amorphous 2:1:3 indium-gallium-zinc oxide, O atom (bonded to 1 In, 1 Ga and 2 Zn; 3.01 Å from the defect) at an O vacancy (charge +2; the missing O was bonded to 2 In, 1 Ga and 1 Zn; nearest metals In at 2.4 Å, In at 2.5 Å, Zn at 2.6 Å, Ga at 2.8 Å and Zn at 2.9 Å) by r2SCAN (remark: not checked against measurements; a learned potential made the glass; without the cell's charged background, about 0.2 eV higher per unit of positive charge; with the core hole its sign may differ) → initial-state contribution to the O 1s binding energy shift from the average over O atoms in the defect-free film 0.30 eV, ΔE_B(O 1s, initial state) with respect to the same site in the defect-free cell 0.01 eV
gas-phase ion-pair formation e⁻ + TiCp2 → TiCp⁺ + Cp⁻ + e⁻ by PBE0-D3(BJ)//ωB97X-D3(BJ) (remark: not checked against measurements) → thermochemical reaction threshold ΔE(0 K) 8.50 eV
TaH3* → TaH2* + H* on the Si-terminated TaSi2(10-12) surface by rev-vdW-DF2 → length of the breaking Ta-H bond in the transition state 2.52 Å, modulus of the imaginary harmonic frequency of the transition structure on a rigid slab 232 cm-1, Q_ads^TS (Bader, net) -0.32 e, ΔZPE‡ (forward) -0.02 eV
NiAl in Pm-3m, free-standing 0.72 nm thick (100) film, 5 atomic layers, both faces Al-terminated, with 6.1 N atoms/nm² adsorbed in an ordered layer on the top face, 300 K, current along [011] by PBEsol on rescaled r2SCAN geometries (remark: not checked against measurements; for the clean film: a slightly lower magnetic state may exist) → ballistic conductance normalized to the clean-film value in the same crystallographic direction 0.648
third transition state in the aqueous cleavage of the Zr-O bond of Zr(OH)3-OSi(OH)3 (a cluster model of a silicate of Zr) by HF, 3 further explicit waters, etchant at 1 mol/L, a path on which the metal first binds the new group; at this point: Zr-O breaks by ωB97M-V/SMD//B3LYP-D4 → Wiberg bond index of the Zr–O bond to the leaving group 0.06, IAO charge on the central Zr atom 1.84 e, q_IAO(leaving O) -0.89 e
monoclinic HfO2 in P21/c, No. 14, interstitial N (N(i)), net spin moment: 0 μB for charge +1, 1 μB for charge 0, metastable defect configuration for charge +1 by r2SCAN → configuration-coordinate difference ΔQ between the q = +1 and q = 0 equilibrium geometries 7.02 amu^½ Å, largest single-atom relaxation between charge states +1 and 0 0.93 Å
isolated B⁰–Ar⁰ atom pair, lowest-energy spin-unrestricted solution found by scalar-relativistic r2SCAN → total spin squared ⟨S²⟩ at an interatomic distance of 0.3 Å 0.76, total spin squared ⟨S²⟩ at an interatomic distance of 0.35 Å 0.76, total spin squared ⟨S²⟩ at an interatomic distance of 0.4 Å 0.76, total spin squared ⟨S²⟩ at an interatomic distance of 0.45 Å 0.76, total spin squared ⟨S²⟩ at an interatomic distance of 0.5 Å 0.76, total spin squared ⟨S²⟩ at an interatomic distance of 0.6 Å 3.75
(0001)-oriented β-Si3N4 with 6.0 NH2 and 6.0 NH surface species per nm², band of the symmetric C-H stretch of CH3 bonded to Si (3 modes per cell) at the reacting site after the step N-H* + SiMe3Cl → N-SiMe3* + HCl, 1.5 nm² surface cell by PBEsol (remark: such values missed their lab check in r2SCAN+rVV10; the product may have lower forms) → intensity-weighted mean harmonic frequency 2940 cm-1
N vacancy in the near-interface region of Si3N4 on polar-face GaN, 5.5 Å from the Ga-face GaN (0001) interface (interface 1) into the amorphous Si3N4, bonded to 3 Si by HISS (remark: one site in one model; includes a wider rearrangement of the stack; the defect moves or rebonds away from this site; not converged with the cell's size; the same calculation in HSE06 missed its lab check) → Hubbard U of the defect level, U_eff, with q = 0 as the middle charge state -1.46 eV
electron-induced dipolar dissociation of gaseous LaOBr into O⁻ and LaBr⁺ by PBE0-D3(BJ)//ωB97X-D3(BJ) (remark: not checked against measurements) → thermochemical reaction threshold ΔE(0 K) 11.81 eV
wurtzite GaN in P63mc, interstitial F next to interstitial H, charge 0, Cs symmetry, local vibrational mode: the 7th highest of 8, in a phonon gap by r2SCAN → modal KE fraction (N neighbour, 1.01 Å from defect H) 0.57, fractional contribution of the defect's fluorine atom to the kinetic energy of the mode 0.14, fractional contribution of the defect's hydrogen atom to the kinetic energy of the mode 0.05, squared amplitude of the normalized mass-weighted eigenvector on a Ga atom close to the defect 0.05
reactant complex of the gas-phase reaction Mo(cyclo[CH2CHCHCHCHCHCH])(CO)2 + SiH3OH → MoH(cyclo[CH2CHCHCHCHCHCH])(OSiH3)(CO)2, singlet; second reactant: a molecular model of a lone silanol, in its smallest model; surface modeled: silica by ωB97M-V//ωB97X-D3(BJ) (remark: not checked against measurements) → H − H(separated reactants) at 298 K -105.4 kJ mol⁻¹
phosphorus at the coincidence-lattice interface of molybdenum (110) with the aluminum-terminated (0001) face of α-phase Al2O3, Γ = 1/0.77 atoms/nm², 11:4 interface supercell, twisted by 7.1°, Al2O3 lattice strained 2.4% and -3.9% by RPBE (remark: not checked against measurements; an idealized interface, with no sites tried inside the Al2O3; the cell's two interfaces act on each other across the thin layer) → E_seg at the most favorable segregation site, relative to a substitutional site in bulk Mo (negative if bound) -1.23 eV
thermally driven ALD of RuSi (pulse order: RuCl4, SiH3N(CH3)2) on the CsCl-type RuSi(110) surface terminated by ruthenium and silicon, doses: 10 Pa for 2 s then 100 Pa for 10 s, with 5 s purges by a mean-field microkinetic model on rev-vdW-DF2 (worse than guessing on published processes) (remark: this model missed its lab check; growth from the precursor alone may be false; some by-products' volatility is assumed; saturation is unsure, as dense layers rebuild the surface; unlimited, CVD-like growth from an endless supply of gas, off the film's composition, with solid C favoured; the amount may depend on the film's assumed reach; the outcome rests on a by-product's vapour pressure, which is very unsure) → net growth per cycle (GPC) of Ru at 400 °C 37 atoms/nm², net growth per cycle (GPC) of Si at 400 °C 56 atoms/nm²
S at the coincidence interface of Rh(111) with Ta-terminated WC-type TaN(0001), one solute atom per 1.00 nm², matched at 16:13 surface cells, rotated by 13.9°, TaN strained by 1.5% and 1.5% by PBEsol (remark: the same calculation in r2SCAN missed its lab check; an idealized interface, with no sites tried inside the TaN; the conductor would break within itself first) → free-surface minus interface segregation energy per solute atom (Rice-Wang, negative = embrittling), with the solute on the TaN fracture surface -4.11 eV
gaseous IrF3Cl, name: chlorotrifluoroiridium by CCSD(T)//ωB97X-D3(BJ) (remark: not checked against measurements; a ground state's spin is unsure) → adiabatic ionization energy (AIE) 11.45 eV
BaTiO3 in P4mm, cleavage on the (100) plane, tetragonal perovskite structure, cut between atomic planes 1.99 Å apart, with Ti and O outermost on one side and Ba and O on the other by r2SCAN (remark: in r2SCAN the structure is unstable, or nearly so, even before it's strained) → cleavage stress σ at an opening of 0.15 Å (unrelaxed) 12.0 GPa, cleavage stress σ at an opening of 0.3 Å (unrelaxed) 16.9 GPa, cleavage stress σ at an opening of 0.45 Å (unrelaxed) 18.2 GPa, cleavage stress σ at an opening of 0.6 Å (unrelaxed) 17.7 GPa, cleavage stress σ at an opening of 0.8 Å (unrelaxed) 15.5 GPa, cleavage stress σ at an opening of 1.05 Å (unrelaxed) 12.2 GPa
bare Ru(0001), C atom (bonded to 2 H and O, and to Ru of the surface) of intact adsorbed HCHO, coverage 0.99 per nm² by PBEsol ΔSCF on r2SCAN+rVV10 geometries (remark: not checked against measurements) → C 1s binding energy shift relative to C bonded to 2 H and O in gas-phase HCHO, with the work function of the adsorbate-free surface added -5.12 eV
single Ru dopant replacing a host atom 3.8 Å under the Ir(100) surface by BEEF-vdW on rescaled rev-vdW-DF2 geometries (remark: the same calculation in rev-vdW-DF2 missed its lab check on pure metals; the real surface reconstructs, unlike this one) → substitution energy of Ru for Ir relative to bulk Ru and bulk Ir -0.10 eV
gas-phase dissociative ionization e⁻ + AlCl(SMe) → Al(SMe) + Cl⁺ + 2 e⁻ by CCSD(T)//ωB97X-D3(BJ) (remark: not checked against measurements) → thermochemical reaction threshold ΔE(0 K) 16.20 eV
a free-standing (100) film of 6 cation layers cut from antipolar orthorhombic (Pbca) ZrO2, indexed on a 10.1 × 5.3 × 5.1 Å cell, with 2 NH3 taken up on each face per 27 Å² cell by one-shot HSE06 on r2SCAN+rVV10 orbitals and geometries (remark: not checked against measurements) → surface energy per unit area (mean of both faces, relative to the crystal and free NH3 at 0 K) 0.6 J/m^2, ΔE vs. bulk m-phase (P21/c) and free NH3 at 0 K 218.6 meV per cation, total energy of the corresponding bulk phase relative to the bulk m-phase (P21/c) 54.5 meV per cation, reaction energy per NH3 taken up by the bare film (negative if exothermic) -0.974 eV
amorphous 5:1:6 indium-gallium-zinc oxide, Zn atom (bonded to 4 O at 1.95 to 2.00 Å) (the lower in coupling of 2 such), no defects, quench #1 by LAK on r2SCAN geometries (remark: such values missed their lab check; a learned potential made the glass) → QCC C_Q for Zn-67 -7.8 MHz
*PH2 → *PH + *H on the Ni/Si-terminated NiSi(111) facet by RPBE//rev-vdW-DF2 (remark: not checked against measurements) → reaction energy at infinite separation of the adsorbed species -0.45 eV
bare amorphous Al2O3 substrate, methoxo(methyl)bis(methylcyclopentadienyl)hafnium adsorbed, surface cell area 1.11 nm² by transition-state theory on optB88-vdW//r2SCAN+rVV10 (remark: not checked against measurements; one patch of a glass that a learned potential made; the adsorbed molecule has a nearly broken bond) → E_a(molecular desorption, 250 °C) in the Arrhenius rate law 2.72 eV, log10 of the rate coefficient for molecular desorption in s⁻¹ at 150 °C -11.6, log10 of the rate coefficient for molecular desorption in s⁻¹ at 250 °C -5.3, log10 of the rate coefficient for molecular desorption in s⁻¹ at 350 °C -1.2, log10 of the rate coefficient for molecular desorption in s⁻¹ at 450 °C 1.8